- monoclinic ReMoTiS6 [Cm, no. 8]: HSE06+D3(BJ) calculated band gap 0.00 eV
- orthorhombic Ga2InAs2Sb [Imm2, no. 44], (100) face, 8.4 Å film: LDA calculated band gap 0.94 eV
- tetragonal InCuMg2S4 [I-42m, no. 121], (100) face, 5.6 Å film: HSEsol calculated band gap 2.05 eV
- KMgSbBr5Cl [P1]: PBEsol calculated band gap 3.00 eV